## SiH2(NEt2)2 adsorbed on bare AlN(10-10), intact molecule, surface coverage 0.59 nm^-2
rev-vdW-DF2//r2SCAN+rVV10 results
remark: not checked against measurements; partly dissociated, with a bond stretched by over 18%
adsorption energy (negative if bound): -4.11 eV